Simulation summary

Within PW91, TiVSi4 (F222) is found to have an average DOS within approximately ±0.2 eV of the Fermi level of 0.340 states/eV per atom.